Relaxed structures from a DFT study of H2O adsorbed on Ru(0001) precovered with 3.1 Me-amd per nm²

They can include metastable forms and reference structures, such as a clean host or a free molecule. Learned potentials proposed many of the starting structures, and made any amorphous part.

A slab (C20H47N10ORu100), relaxed in rev-vdW-DF2 with the first 50 atoms held:
178
Lattice="13.5531 0 0 -6.7765 11.7373 0 0 0 25" pbc="T T F"
Ru 0 1.565 6
Ru 2.711 1.565 6
Ru 5.421 1.565 6
Ru 8.132 1.565 6
Ru 10.842 1.565 6
Ru -1.355 3.912 6
Ru 1.355 3.912 6
Ru 4.066 3.912 6
Ru 6.777 3.912 6
Ru 9.487 3.912 6
Ru -2.711 6.26 6
Ru 0 6.26 6
Ru 2.711 6.26 6
Ru 5.421 6.26 6
Ru 8.132 6.26 6
Ru -4.066 8.607 6
Ru -1.355 8.607 6
Ru 1.355 8.607 6
Ru 4.066 8.607 6
Ru 6.776 8.607 6
Ru -5.421 10.955 6
Ru -2.711 10.955 6
Ru 0 10.955 6
Ru 2.711 10.955 6
Ru 5.421 10.955 6
Ru 1.355 0.782 8.138
Ru 4.066 0.782 8.138
Ru 6.777 0.782 8.138
Ru 9.487 0.782 8.138
Ru 12.198 0.782 8.138
Ru 0 3.13 8.138
Ru 2.711 3.13 8.138
Ru 5.421 3.13 8.138
Ru 8.132 3.13 8.138
Ru 10.843 3.13 8.138
Ru -1.355 5.477 8.138
Ru 1.355 5.477 8.138
Ru 4.066 5.477 8.138
Ru 6.777 5.477 8.138
Ru 9.487 5.477 8.138
Ru -2.711 7.825 8.138
Ru 0 7.825 8.138
Ru 2.711 7.825 8.138
Ru 5.421 7.825 8.138
Ru 8.132 7.825 8.138
Ru -4.066 10.172 8.138
Ru -1.355 10.172 8.138
Ru 1.355 10.172 8.138
Ru 4.066 10.172 8.138
Ru 6.777 10.172 8.138
Ru 0.004 1.567 10.265
Ru 2.695 1.57 10.272
Ru 5.441 1.574 10.268
Ru 8.137 1.555 10.264
Ru 10.832 1.569 10.265
Ru -1.355 3.921 10.282
Ru 1.362 3.908 10.286
Ru 4.068 3.912 10.272
Ru 6.773 3.912 10.283
Ru 9.487 3.915 10.281
Ru 8.135 6.248 10.275
Ru -2.711 6.252 10.3
Ru -0.008 6.261 10.29
Ru 2.708 6.261 10.281
Ru 5.423 6.261 10.27
Ru -4.053 8.616 10.268
Ru -1.357 8.601 10.255
Ru 1.354 8.614 10.275
Ru 4.059 8.61 10.262
Ru 6.762 8.619 10.256
Ru -2.716 10.943 10.281
Ru 2.71 10.947 10.284
Ru -5.413 10.959 10.284
Ru 0.003 10.951 10.274
Ru 5.422 10.952 10.265
Ru 4.114 0.753 12.282
Ru 6.765 0.764 12.307
Ru 9.491 0.795 12.302
Ru 12.196 0.775 12.283
Ru 0.02 3.095 12.305
Ru -2.698 7.838 12.318
Ru -0.006 7.835 12.319
Ru 2.695 7.813 12.306
Ru 5.434 7.842 12.298
Ru 8.114 7.856 12.287
Ru -1.344 10.166 12.318
Ru 6.756 10.159 12.305
Ru 1.34 0.773 12.413
Ru 2.762 3.121 12.382
Ru 5.379 3.119 12.364
Ru 8.118 3.088 12.397
Ru 10.885 3.128 12.375
Ru -1.379 5.481 12.423
Ru 1.354 5.499 12.354
Ru 4.079 5.497 12.373
Ru 6.819 5.523 12.367
Ru 9.421 5.507 12.373
Ru -4.069 10.18 12.415
Ru 1.367 10.17 12.416
Ru 4.07 10.165 12.413
N 4.139 3.079 14.247
N 8.09 5.53 14.243
H 3.962 0.949 14.333
H 8.363 7.654 14.314
H 1.574 4.206 14.423
N 1.297 0.568 14.513
N 11.157 3.131 14.455
N 7.964 3.227 14.499
N 4.133 5.39 14.457
N 1.591 10.167 14.516
N 3.924 10.162 14.512
N -4.175 10.378 14.514
H 11.742 1.123 14.636
H 0.093 2.269 14.608
H 0.255 5.013 14.643
N -1.556 5.292 14.567
H 4.025 7.47 14.594
H -2.967 8.685 14.646
H -0.47 9.866 14.637
H 5.996 9.873 14.628
H 7.713 1.165 14.715
H 10.008 1.389 14.712
O 1.248 5.102 14.702
H -0.939 7.279 14.757
C 4.133 1.822 14.999
C 10.971 1.817 15.036
C 4.144 4.213 15.037
C 7.957 4.421 15.048
C 8.103 6.797 14.979
C -2.024 4.182 15.181
C 2.758 10.194 15.173
C -4.84 11.333 15.176
C 0.653 1.614 15.296
C 7.735 2.065 15.35
C 4 6.596 15.267
C -3.381 9.455 15.314
C 0.374 10.066 15.316
C 5.149 10.087 15.303
C -1.368 6.49 15.394
H 7.126 7.04 15.433
H 5.088 1.623 15.507
H 3.32 1.786 15.74
H 1.383 2.255 15.831
H 3.037 6.606 15.808
H 8.888 6.813 15.756
H -2.323 6.87 15.798
H -2.524 9.959 15.802
H 5.379 11.033 15.829
H 6.772 2.132 15.881
H 0.138 11.004 15.859
H -0.063 1.222 16.038
H 4.832 6.71 15.988
H 0.418 9.238 16.047
H 11.032 1.779 16.138
H 8.526 1.931 16.109
H -3.972 8.949 16.099
H 5.118 9.274 16.054
H -0.672 6.322 16.238
C 4.095 4.074 16.539
C 7.771 4.619 16.534
C -2.083 4.162 16.695
H 6.912 5.277 16.733
C 2.757 10.252 16.688
C -4.832 11.291 16.691
H 4.777 3.293 16.899
H 3.076 3.796 16.861
H 4.349 5.013 17.039
H 8.651 5.105 16.981
H 1.456 0.42 17.144
H 10.827 3.364 17.077
H 7.607 3.676 17.062
H -1.076 4.034 17.129
H -2.474 5.114 17.076
H 2.722 9.237 17.124
H -5.347 10.386 17.054
H 3.658 10.744 17.072
H 1.885 10.799 17.065
H -3.802 11.246 17.076

A slab (C20H47N10ORu100), relaxed in rev-vdW-DF2 with the first 50 atoms held:
178
Lattice="13.5531 0 0 -6.7765 11.7373 0 0 0 25" pbc="T T F"
Ru 0 1.565 6
Ru 2.711 1.565 6
Ru 5.421 1.565 6
Ru 8.132 1.565 6
Ru 10.842 1.565 6
Ru -1.355 3.912 6
Ru 1.355 3.912 6
Ru 4.066 3.912 6
Ru 6.777 3.912 6
Ru 9.487 3.912 6
Ru -2.711 6.26 6
Ru 0 6.26 6
Ru 2.711 6.26 6
Ru 5.421 6.26 6
Ru 8.132 6.26 6
Ru -4.066 8.607 6
Ru -1.355 8.607 6
Ru 1.355 8.607 6
Ru 4.066 8.607 6
Ru 6.776 8.607 6
Ru -5.421 10.955 6
Ru -2.711 10.955 6
Ru 0 10.955 6
Ru 2.711 10.955 6
Ru 5.421 10.955 6
Ru 1.355 0.782 8.138
Ru 4.066 0.782 8.138
Ru 6.777 0.782 8.138
Ru 9.487 0.782 8.138
Ru 12.198 0.782 8.138
Ru 0 3.13 8.138
Ru 2.711 3.13 8.138
Ru 5.421 3.13 8.138
Ru 8.132 3.13 8.138
Ru 10.843 3.13 8.138
Ru -1.355 5.477 8.138
Ru 1.355 5.477 8.138
Ru 4.066 5.477 8.138
Ru 6.777 5.477 8.138
Ru 9.487 5.477 8.138
Ru -2.711 7.825 8.138
Ru 0 7.825 8.138
Ru 2.711 7.825 8.138
Ru 5.421 7.825 8.138
Ru 8.132 7.825 8.138
Ru -4.066 10.172 8.138
Ru -1.355 10.172 8.138
Ru 1.355 10.172 8.138
Ru 4.066 10.172 8.138
Ru 6.777 10.172 8.138
Ru 0.004 1.568 10.268
Ru 2.697 1.569 10.272
Ru 5.435 1.574 10.27
Ru 8.143 1.553 10.256
Ru 10.836 1.573 10.273
Ru -1.359 3.919 10.294
Ru 1.361 3.907 10.287
Ru 4.066 3.913 10.271
Ru 6.77 3.914 10.275
Ru 9.494 3.912 10.285
Ru 8.135 6.249 10.28
Ru -2.713 6.25 10.302
Ru -0.007 6.26 10.287
Ru 2.706 6.261 10.279
Ru 5.424 6.262 10.269
Ru -4.056 8.614 10.266
Ru -1.357 8.602 10.253
Ru 1.355 8.616 10.276
Ru 4.06 8.609 10.261
Ru 6.765 8.618 10.258
Ru -2.716 10.944 10.279
Ru 0.001 10.948 10.276
Ru 2.711 10.949 10.282
Ru -5.415 10.959 10.282
Ru 5.421 10.954 10.264
Ru 4.111 0.751 12.284
Ru 6.764 0.761 12.303
Ru 9.508 0.794 12.304
Ru 12.191 0.779 12.288
Ru 0.019 3.091 12.311
Ru -2.709 7.837 12.315
Ru 0 7.838 12.316
Ru 2.694 7.815 12.304
Ru 5.44 7.841 12.298
Ru 8.12 7.854 12.293
Ru -1.35 10.162 12.318
Ru 6.755 10.16 12.306
Ru 1.344 0.769 12.41
Ru 2.759 3.12 12.385
Ru 5.37 3.134 12.358
Ru 8.116 3.083 12.355
Ru 10.883 3.136 12.426
Ru -1.373 5.496 12.412
Ru 1.36 5.498 12.351
Ru 4.081 5.502 12.366
Ru 6.819 5.514 12.37
Ru 9.42 5.5 12.378
Ru -4.071 10.177 12.409
Ru 1.367 10.172 12.413
Ru 4.068 10.168 12.412
N 4.148 3.112 14.264
N 8.045 5.428 14.276
H 4.147 0.98 14.39
N 7.877 3.125 14.423
H 1.556 4.164 14.389
N 4.136 5.427 14.447
H 8.159 7.552 14.394
N 1.29 0.534 14.499
H 6.697 1.407 14.509
N 11.123 3.274 14.546
N -1.5 5.412 14.544
N 1.581 10.186 14.514
N 3.911 10.179 14.507
N -4.17 10.357 14.503
H -0.109 2.079 14.607
H 0.267 5.013 14.632
H 4.089 7.512 14.558
H -3.07 8.595 14.626
H -0.483 9.898 14.63
H 5.984 9.898 14.636
H 10.571 1.26 14.665
O 1.263 5.065 14.692
H -0.81 7.384 14.664
H 8.367 1.159 15.027
C 4.119 4.257 15.04
C 7.915 4.286 15.037
C 4.122 1.875 15.05
C 7.537 1.879 15.074
C 8.094 6.665 15.06
C -2.009 4.35 15.206
C 4.002 6.647 15.236
C 2.748 10.22 15.17
C -4.822 11.318 15.165
C 0.572 1.53 15.279
C 10.768 2.103 15.346
C -1.225 6.616 15.337
C -3.417 9.398 15.296
C 0.362 10.09 15.312
C 5.139 10.157 15.297
H 3.21 1.793 15.657
H 4.995 1.777 15.716
H 1.246 2.279 15.745
H 3.012 6.694 15.724
H 8.988 6.709 15.708
H 7.186 6.819 15.673
H -2.14 7.032 15.793
H -2.517 9.848 15.759
H 5.363 11.14 15.751
H 0.131 11.026 15.859
H 11.581 1.798 16.026
H 9.867 2.274 15.955
H 4.798 6.743 15.998
H 0.399 9.258 16.04
H -0.04 1.081 16.08
H 7.201 1.986 16.12
H -0.486 6.438 16.14
H -4.023 8.935 16.097
H 5.11 9.398 16.102
C 3.999 4.133 16.539
C 7.811 4.415 16.538
C -2.024 4.398 16.721
C 2.763 10.308 16.683
C -4.784 11.31 16.681
H 3 3.747 16.804
H 6.862 4.893 16.83
H 8.619 5.049 16.928
H 4.738 3.433 16.952
H 7.878 3.448 17.044
H 4.118 5.099 17.037
H 3.603 10.923 17.033
H -3.766 11.108 17.043
H 1.668 0.523 17.116
H -0.992 4.37 17.114
H -2.469 5.338 17.077
H 2.877 9.308 17.139
H -5.434 10.515 17.086
H 1.838 10.745 17.074
H 10.974 3.571 17.167

A slab (C20H47N10ORu100), relaxed in rev-vdW-DF2 with the first 50 atoms held:
178
Lattice="13.5531 0 0 -6.7765 11.7373 0 0 0 25" pbc="T T F"
Ru 0 1.565 6
Ru 2.711 1.565 6
Ru 5.421 1.565 6
Ru 8.132 1.565 6
Ru 10.842 1.565 6
Ru -1.355 3.912 6
Ru 1.355 3.912 6
Ru 4.066 3.912 6
Ru 6.777 3.912 6
Ru 9.487 3.912 6
Ru -2.711 6.26 6
Ru 0 6.26 6
Ru 2.711 6.26 6
Ru 5.421 6.26 6
Ru 8.132 6.26 6
Ru -4.066 8.607 6
Ru -1.355 8.607 6
Ru 1.355 8.607 6
Ru 4.066 8.607 6
Ru 6.776 8.607 6
Ru -5.421 10.955 6
Ru -2.711 10.955 6
Ru 0 10.955 6
Ru 2.711 10.955 6
Ru 5.421 10.955 6
Ru 1.355 0.782 8.138
Ru 4.066 0.782 8.138
Ru 6.777 0.782 8.138
Ru 9.487 0.782 8.138
Ru 12.198 0.782 8.138
Ru 0 3.13 8.138
Ru 2.711 3.13 8.138
Ru 5.421 3.13 8.138
Ru 8.132 3.13 8.138
Ru 10.843 3.13 8.138
Ru -1.355 5.477 8.138
Ru 1.355 5.477 8.138
Ru 4.066 5.477 8.138
Ru 6.777 5.477 8.138
Ru 9.487 5.477 8.138
Ru -2.711 7.825 8.138
Ru 0 7.825 8.138
Ru 2.711 7.825 8.138
Ru 5.421 7.825 8.138
Ru 8.132 7.825 8.138
Ru -4.066 10.172 8.138
Ru -1.355 10.172 8.138
Ru 1.355 10.172 8.138
Ru 4.066 10.172 8.138
Ru 6.777 10.172 8.138
Ru 10.843 1.546 10.285
Ru -0.008 1.559 10.276
Ru 2.719 1.56 10.281
Ru 5.414 1.57 10.285
Ru 8.139 1.565 10.279
Ru -1.349 3.913 10.255
Ru 1.354 3.905 10.271
Ru 4.067 3.914 10.264
Ru 6.775 3.921 10.281
Ru 9.47 3.92 10.259
Ru -2.715 6.264 10.272
Ru -0.008 6.25 10.269
Ru 2.717 6.262 10.277
Ru 5.417 6.251 10.306
Ru 8.126 6.256 10.295
Ru -4.059 8.611 10.283
Ru -1.36 8.607 10.27
Ru 1.36 8.606 10.271
Ru 4.064 8.599 10.285
Ru 6.777 8.604 10.269
Ru -5.418 10.955 10.262
Ru -2.712 10.963 10.274
Ru 0 10.96 10.26
Ru 2.715 10.96 10.274
Ru 5.419 10.957 10.267
Ru 1.332 0.806 12.318
Ru 6.791 0.791 12.315
Ru 0.033 3.133 12.314
Ru 2.688 3.112 12.316
Ru 5.43 3.125 12.319
Ru 8.1 3.124 12.319
Ru 10.836 3.119 12.277
Ru 1.317 5.442 12.309
Ru 0.005 7.821 12.303
Ru 8.152 7.841 12.307
Ru -1.306 10.166 12.308
Ru 1.324 10.169 12.307
Ru 4.065 10.156 12.311
Ru 6.775 10.183 12.29
Ru 4.077 0.77 12.424
Ru 9.495 0.767 12.423
Ru 12.198 0.77 12.412
Ru -1.38 5.45 12.37
Ru 3.998 5.467 12.401
Ru 6.778 5.493 12.425
Ru 9.539 5.482 12.37
Ru -2.671 7.821 12.404
Ru 2.684 7.818 12.384
Ru 5.461 7.844 12.382
Ru -4.074 10.201 12.387
H 10.411 3.2 14.219
N -2.753 5.315 14.214
N 4.114 0.457 14.513
N 9.719 0.702 14.516
N 12.045 0.802 14.504
N 3.617 5.546 14.464
N 6.792 5.816 14.506
N -2.424 7.596 14.492
N 2.558 7.611 14.453
N 5.658 7.848 14.46
H 7.868 8.993 14.471
H 4.355 9.484 14.541
N -4.2 10.457 14.464
H 0.577 0.634 14.644
H 1.885 9.587 14.608
H 7.686 0.256 14.661
H 5.694 1.814 14.702
H 4.861 3.893 14.669
H 7.734 3.96 14.699
H 0.184 4.953 14.685
H -1.706 9.557 14.683
H 1.022 3.727 14.916
C 10.797 4.012 14.893
C -2.491 6.393 15.027
C 2.963 6.516 15.109
C 6.319 6.902 15.135
C 10.884 0.799 15.17
C 4.067 4.399 15.235
C 1.925 8.672 15.225
C 5.116 8.994 15.175
C -5.064 9.546 15.197
C -3.49 11.358 15.151
C 8.498 0.623 15.31
C -0.281 0.874 15.294
H -1.761 3.731 15.265
C 7.474 4.826 15.329
C -1.885 8.675 15.317
C 5.036 1.218 15.352
H 3.254 3.663 15.393
O 0.506 4.387 15.434
H 5.879 9.759 15.396
H 0.888 8.421 15.5
H 8.185 1.612 15.699
H -0.109 1.885 15.707
H 10.063 3.971 15.719
H 8.412 5.223 15.757
H -0.921 8.387 15.764
H -4.498 8.792 15.775
H -5.749 10.067 15.886
H 5.679 0.551 15.956
H 4.517 1.906 16.042
H 13.275 0.148 16.129
H 4.612 8.713 16.116
H 2.479 8.921 16.149
H -2.565 8.964 16.134
H 6.842 4.459 16.161
H 4.484 4.679 16.219
H 1.808 11.656 16.159
C -2.217 6.151 16.491
H -1.265 5.608 16.617
C 2.663 6.384 16.587
C 6.58 7.049 16.62
C 10.892 0.929 16.681
C -3.594 11.458 16.658
H 1.717 6.878 16.836
H 7.645 6.872 16.837
H 2.866 0.736 16.95
H 2.56 5.336 16.878
H -3.002 5.525 16.938
H 9.966 1.384 17.049
H 11.729 1.552 17.019
H 6.326 8.045 16.993
H -2.166 7.084 17.06
H -4.305 10.745 17.084
H -2.616 11.283 17.132
H 6.01 6.307 17.204
H 3.456 6.847 17.202
H 4.218 11.681 17.169

A slab (C20H47N10ORu100), relaxed in rev-vdW-DF2 with the first 50 atoms held:
178
Lattice="13.5531 0 0 -6.7765 11.7373 0 0 0 25" pbc="T T F"
Ru 0 1.565 6
Ru 2.711 1.565 6
Ru 5.421 1.565 6
Ru 8.132 1.565 6
Ru 10.842 1.565 6
Ru -1.355 3.912 6
Ru 1.355 3.912 6
Ru 4.066 3.912 6
Ru 6.777 3.912 6
Ru 9.487 3.912 6
Ru -2.711 6.26 6
Ru 0 6.26 6
Ru 2.711 6.26 6
Ru 5.421 6.26 6
Ru 8.132 6.26 6
Ru -4.066 8.607 6
Ru -1.355 8.607 6
Ru 1.355 8.607 6
Ru 4.066 8.607 6
Ru 6.776 8.607 6
Ru -5.421 10.955 6
Ru -2.711 10.955 6
Ru 0 10.955 6
Ru 2.711 10.955 6
Ru 5.421 10.955 6
Ru 1.355 0.782 8.138
Ru 4.066 0.782 8.138
Ru 6.777 0.782 8.138
Ru 9.487 0.782 8.138
Ru 12.198 0.782 8.138
Ru 0 3.13 8.138
Ru 2.711 3.13 8.138
Ru 5.421 3.13 8.138
Ru 8.132 3.13 8.138
Ru 10.843 3.13 8.138
Ru -1.355 5.477 8.138
Ru 1.355 5.477 8.138
Ru 4.066 5.477 8.138
Ru 6.777 5.477 8.138
Ru 9.487 5.477 8.138
Ru -2.711 7.825 8.138
Ru 0 7.825 8.138
Ru 2.711 7.825 8.138
Ru 5.421 7.825 8.138
Ru 8.132 7.825 8.138
Ru -4.066 10.172 8.138
Ru -1.355 10.172 8.138
Ru 1.355 10.172 8.138
Ru 4.066 10.172 8.138
Ru 6.777 10.172 8.138
Ru 0.005 1.567 10.265
Ru 2.695 1.57 10.272
Ru 5.44 1.575 10.267
Ru 8.138 1.554 10.263
Ru 10.832 1.569 10.265
Ru -1.355 3.922 10.282
Ru 1.362 3.908 10.286
Ru 4.067 3.912 10.272
Ru 6.772 3.913 10.283
Ru 9.486 3.915 10.282
Ru 8.135 6.248 10.276
Ru -2.711 6.252 10.302
Ru -0.008 6.261 10.291
Ru 2.707 6.26 10.28
Ru 5.423 6.261 10.271
Ru -4.053 8.615 10.268
Ru -1.356 8.6 10.256
Ru 1.353 8.614 10.276
Ru 4.06 8.609 10.263
Ru 6.763 8.618 10.256
Ru -2.716 10.944 10.28
Ru 0.002 10.949 10.274
Ru -5.413 10.959 10.283
Ru 2.71 10.951 10.283
Ru 5.423 10.95 10.264
Ru 4.114 0.754 12.281
Ru 6.765 0.765 12.304
Ru 9.491 0.796 12.303
Ru 12.198 0.776 12.28
Ru 0.021 3.095 12.304
Ru -2.699 7.837 12.32
Ru -0.007 7.838 12.322
Ru 2.696 7.813 12.305
Ru 5.436 7.843 12.299
Ru 8.118 7.856 12.287
Ru -1.345 10.165 12.319
Ru 6.757 10.156 12.305
Ru 1.341 0.773 12.416
Ru 2.761 3.121 12.382
Ru 5.378 3.121 12.364
Ru 8.115 3.087 12.394
Ru 10.884 3.126 12.375
Ru -1.38 5.479 12.424
Ru 1.354 5.499 12.355
Ru 4.078 5.497 12.373
Ru 6.818 5.521 12.368
Ru 9.42 5.51 12.377
Ru -4.069 10.181 12.413
Ru 1.368 10.169 12.416
Ru 4.069 10.165 12.408
N 4.143 3.08 14.247
H 3.98 0.949 14.334
N 8.086 5.521 14.253
H 8.138 7.667 14.334
H 1.571 4.202 14.421
N 1.309 0.567 14.516
N 11.153 3.121 14.457
N 7.959 3.214 14.492
N 4.131 5.391 14.457
N 1.596 10.184 14.516
N 3.926 10.169 14.505
N -4.169 10.374 14.511
H 11.742 1.113 14.644
H 0.089 2.255 14.616
H 0.252 5.008 14.642
N -1.563 5.282 14.567
H 4.024 7.47 14.592
H -3.003 8.65 14.638
H 5.984 10.525 14.645
H 7.539 1.177 14.696
H 10.006 1.374 14.69
O 1.245 5.096 14.704
H -0.461 10.493 14.688
H -0.976 7.277 14.753
C 4.14 1.824 15.002
C 10.963 1.804 15.031
C 4.142 4.214 15.037
C 8.094 6.777 15.004
C 7.995 4.404 15.051
C -2.02 4.168 15.183
C 2.764 10.087 15.165
C -4.824 11.332 15.176
C 0.652 1.602 15.303
C 7.692 2.058 15.34
C 3.992 6.597 15.265
C -3.384 9.439 15.305
C 0.378 10.158 15.32
C 5.161 10.163 15.284
C -1.375 6.479 15.397
H 5.093 1.633 15.516
H 7.177 6.916 15.605
H 5.444 9.149 15.628
H 3.323 1.785 15.736
H 8.98 6.862 15.656
H 0.135 9.14 15.681
H 1.373 2.248 15.844
H 3.025 6.607 15.798
H -2.327 6.842 15.826
H -2.503 9.924 15.77
H -0.062 1.196 16.04
H 8.526 1.828 16.027
H 6.789 2.203 15.953
H 4.818 6.71 15.993
H 11.005 1.762 16.134
H -3.973 8.958 16.107
H -0.658 6.319 16.224
H 0.433 10.836 16.193
H 5.108 10.831 16.165
C 4.085 4.076 16.538
C 7.894 4.572 16.549
C -2.051 4.143 16.697
C 2.76 9.858 16.665
C -4.806 11.296 16.692
H 6.903 4.967 16.832
H 4.771 3.3 16.904
H 3.066 3.791 16.855
H 8.638 5.288 16.922
H 4.328 5.018 17.04
H 1.926 9.206 16.954
H 3.688 9.385 17.002
H 1.52 0.446 17.144
H 10.891 3.326 17.092
H 8.043 3.627 17.08
H -1.031 4.041 17.109
H -2.459 5.082 17.09
H -5.354 10.413 17.063
H -3.776 11.212 17.068
H 2.645 10.805 17.221
